First-principles data

platinum palladium silicide PtPdSi (Pnma) by SG4 -> density of states within about 0.4 eV of the Fermi energy 0.188 states/eV per atom
Zr4PN2 (Cmcm), neutral boron interstitial defect, 28-atom cell by HSE06 -> density of states within about 0.4 eV of the Fermi energy 0.339 states/eV per atom
gold copper gallium telluride AuCu2GaTe4 (I-42m) by LDA -> density of states within about 0.4 eV of the Fermi energy 0.532 states/eV per atom
intermetallic Sr2PdCu3Sn4 (C222), lanthanum atom occupying a strontium lattice site, 1 in 6 by r2SCAN -> density of states within about 0.4 eV of the Fermi energy 0.426 states/eV per atom
intermetallic Rh2NiAl (P4/mmm), neutral nitrogen interstitial defect, 32-atom cell by PBEsol -> density of states within about 0.4 eV of the Fermi energy 0.895 states/eV per atom
intermetallic Sr2Au4AlSn3 (P-4m2), neutral missing gold atom (site 2 of 3), 30-atom cell by BEEF-vdW -> density of states within about 0.4 eV of the Fermi energy 0.441 states/eV per atom
NiAs-type AlP (P63/mmc), As substituting for Al, 1 in 18 by WC -> density of states within about 0.4 eV of the Fermi energy 0.182 states/eV per atom
intermetallic Ba3Sr2Ca (Cmmm), neutral barium-on-strontium antisite, 24-atom cell by HSE06 -> density of states within about 0.4 eV of the Fermi energy 1.257 states/eV per atom
magnesium platinum silicide Mg4PtSi2 (R-3m), silver atom occupying a platinum lattice site, 1 in 4 by r2SCAN+SOC -> density of states within about 0.4 eV of the Fermi energy 0.312 states/eV per atom
Ti2TaNbCo12 (P4/mmm), neutral Co vacancy (next to 8 Co, 2 Ta and 2 Ti), 32-atom cell by MS1 -> density of states within about 0.4 eV of the Fermi energy 0.518 states/eV per atom, spin polarization P close to the Fermi level -58.38 %, net spin magnetisation per cell 17.45 μ_B, maximum local spin moment 1.244 μ_B
ScCu9Ga2 (C2/m), Hg substituting for Ga, 1 in 6 by BEEF-vdW -> density of states within about 0.4 eV of the Fermi energy 0.462 states/eV per atom
zirconium titanium nitride Zr3TiN4 (Cmmm), neutral missing titanium atom, 32-atom cell by HSE06 -> density of states within about 0.4 eV of the Fermi energy 0.258 states/eV per atom
Zr4S2Se5Te (P3m1), antimony atom occupying a tellurium lattice site, 1 in 4 by LDA -> density of states within about 0.4 eV of the Fermi energy 0.223 states/eV per atom
intermetallic Ti6Rh7Al16 (Fm-3m) by rev-vdW-DF2 -> density of states within about 0.4 eV of the Fermi energy 0.570 states/eV per atom
Mn5Si3-type Y5Si3, sodium atom occupying a silicon lattice site, 1 in 12 by HSE06 -> density of states within about 0.4 eV of the Fermi energy 0.528 states/eV per atom
Ba2CuO3 (Immm) by vdW-DF -> density of states within about 0.4 eV of the Fermi energy 0.128 states/eV per atom
Zn (R-3m), cadmium substitutional (site 1 of 2), 16.7% Cd by WC -> density of states within about 0.4 eV of the Fermi energy 0.272 states/eV per atom
copper iron antimonide CuFeSb (R3m), cobalt atom occupying a copper lattice site (8-fold site), 1 in 8 by BEEF-vdW -> density of states within about 0.4 eV of the Fermi energy 0.626 states/eV per atom, spin polarization P close to the Fermi level -16.23 %, maximum local spin moment 2.626 μ_B
intermetallic Ti2NbAl9 (Immm) by HSE12s -> density of states within about 0.4 eV of the Fermi energy 0.298 states/eV per atom
Mg2AuAg (P4/mmm) by HSE06 -> density of states within about 0.4 eV of the Fermi energy 0.254 states/eV per atom
In2Ga2STe3 (R3m), neutral Te-on-In antisite (next to 3 S and 3 Te), 32-atom cell by PBEsol -> density of states within about 0.4 eV of the Fermi energy 0.405 states/eV per atom
In3AlN2P2 (Cm) by PBEsol (remark: doubtful: it relaxed to a cell whose proportions differ from the given one's by over 8%) -> density of states within about 0.4 eV of the Fermi energy 0.089 states/eV per atom
Y4GeBi2Te (P2/m), neutral Bi vacancy (site 1 of 2), 32-atom cell by r2SCAN -> density of states within about 0.4 eV of the Fermi energy 0.241 states/eV per atom
intermetallic BaAu4In6 (P-6m2), neutral hydrogen interstitial defect, 33-atom cell by optB88-vdW -> density of states within about 0.4 eV of the Fermi energy 0.360 states/eV per atom
Fe2AlCd11 (Cm) by WC -> density of states within about 0.4 eV of the Fermi energy 0.575 states/eV per atom, spin polarization P close to the Fermi level -47.57 %, maximum local spin moment 2.483 μ_B
bcc Fe (Im-3m), beryllium substitutional, 1 in 32 by OFR2 -> density of states within about 0.4 eV of the Fermi energy 0.960 states/eV per atom, spin polarization P close to the Fermi level 7.33 %, net spin magnetisation per cell 72.01 μ_B, maximum local spin moment 2.506 μ_B
Lu3TlC (Pm-3m), Cl substituting for C, 1 in 8 by AM05 -> density of states within about 0.4 eV of the Fermi energy 0.286 states/eV per atom
intermetallic TiV5Sn2 (P-4m2) by PBEsol -> density of states within about 0.4 eV of the Fermi energy 1.366 states/eV per atom
Sc3ZrSn2N2 (P3m1), neutral N vacancy (next to 3 Sc and 3 Zr), 32-atom cell by HSE06 -> density of states within about 0.4 eV of the Fermi energy 0.345 states/eV per atom
intermetallic TiTa2Nb5 (I4/mmm), neutral titanium-on-niobium antisite (next to 8 Nb), 32-atom cell by HSE06 -> density of states within about 0.4 eV of the Fermi energy 1.277 states/eV per atom
Zr2AgZn6 (P6/mmm), neutral Zr vacancy, 27-atom cell by TPSS -> density of states within about 0.4 eV of the Fermi energy 0.548 states/eV per atom
zirconium titanium vanadium nitride Zr2Ti2VN5 (I4mm), neutral missing nitrogen atom (next to 2 Ti and 4 Zr), 50-atom cell by SG4 -> density of states within about 0.4 eV of the Fermi energy 0.461 states/eV per atom